Computed values

| compound | case | functional | remark | shortest F_ads–Ta_surf bond distance [Å] | largest adsorption-induced change in C-F bond length [Å] | largest adsorption-induced change in C-H bond length [Å] |
|---|---|---|---|---|---|---|
| CH₂F₂(ads) on bare cubic-phase TaN(100), distorted | undissociated, 0.65 molecules/nm² | r²SCAN+rVV10 | the thin slab distorts; the surface is metastable, as it has a lower form | 2.52 | 0.019 | -0.005 |